Computed values

Calculations on hexagonal Al3CuPd2Zr3 (P-62m) with SevenNet-0 (machine-learned potential) (remark: doubtful: it relaxed to a cell whose proportions differ from the given one's by over 8%) yield an elastic modulus C44 of 30.04 GPa, an isotropic Poisson ratio (VRH) of 0.435, a vL (polycrystal) of 4.769 km/s, a vt (polycrystal) of 1.620 km/s and a θD^el of 211.3 K.

With SevenNet-l3i5 (machine-learned potential), we obtain for tetragonal BMgPdRh2 (P4/mmm) an elastic modulus C44 of 27.31 GPa, an isotropic Poisson ratio (VRH) of 0.370, a vL (polycrystal) of 5.313 km/s, a vt (polycrystal) of 2.410 km/s and a θD^el of 334.9 K.

With PET-MAD-S 1.6 (machine-learned potential), we obtain for rhombohedral As4Ga3In2P (R3m) an elastic modulus C44 of 30.68 GPa, an isotropic Poisson ratio (VRH) of 0.264, a Vickers hardness (empirical model) of 5.164 GPa, a vL (polycrystal) of 4.522 km/s, a vt (polycrystal) of 2.562 km/s and a θD^el of 291.9 K.

Calculations on trigonal AsO6PbPt (P312) with MACE-MPA-0 (machine-learned potential) yield an elastic modulus C44 of 31.17 GPa, an isotropic Poisson ratio (VRH) of 0.259, a vL (polycrystal) of 4.112 km/s, a vt (polycrystal) of 2.345 km/s and a θD^el of 322.9 K.